Calculated properties

| Compound | Symmetry | System | Functional | Remark | Result | experiment |
|---|---|---|---|---|---|---|
| BaNiO₃ | #221 | - | AM05+U | - | density of states within about 0.2 eV of the Fermi level 0.518 states/eV per atom; largest spin moment on one atom 1.280 μB | - |
| YSeCl | #59 | - | PET-OMat-S+D3(BJ) (machine-learned potential) | - | volume 28.2 Å³ per atom | - |
| Zr4Te5S | C2/m | -1.5% biaxial strain in the (010) plane | r2SCAN | - | lattice constant a 17.28 Å; lattice constant b 3.937 Å; lattice constant c 7.891 Å; density 6.554 g/cm³; mean distance to the nearest neighbour 2.724 Å; shortest distance from S to its first shell of neighbours 2.502 Å | - |
| Cu₂ZnGaTe₄ | #82 | +1% uniaxial strain along [100], other dimensions held | SevenNet-l3i5 (machine-learned potential) | - | energy relative to the unstrained cell 0.638 meV/atom; uniaxial stress, positive in tension 0.726 GPa | - |
| Ba2Pt3CuSn4 | P-4m2 | at 1 GPa | r2SCAN | - | lattice constant a 4.732 Å; lattice constant c 10.64 Å; density 9.750 g/cm³; mean distance to the nearest neighbour 2.864 Å; shortest distance from Ba to its first shell of neighbours 3.519 Å; longest distance from Ba to its first shell of neighbours 4.046 Å | - |
| InAl2N2As | P3m1 | - | LAK | - | calculated band gap 0.00 eV | - |
| Fe3C | R-3c | - | r2SCAN | - | formation energy 0.13 eV per atom | Fe3C (orthorhombic, Pnma): formation enthalpy = 5.98 kcal/mol, or 0.0648 eV/atom (298 K) |
| Zr2CoPtCu2Al2 | P-4m2 | - | HSE06 | - | density of states within about 0.2 eV of the Fermi level 0.497 states/eV per atom | - |
| FeTi2BiO6 | I4mm | - | PET-OMat-S (machine-learned potential) | without LO-TO splitting | highest zone-center phonon frequency 937 cm⁻¹ | - |
| SnTaNbTe6 | Cm | - | r²SCAN+rVV10 | doubtful | density of states within about 0.2 eV of the Fermi level 0.394 states/eV per atom | - |
| ZnAl₄As₄Se | #160 | - | r2SCAN | - | volume 22.9 Å³ per atom | - |
| MgHfO₃ | #99 | - | MS2 | - | formation energy -3.01 eV per atom | - |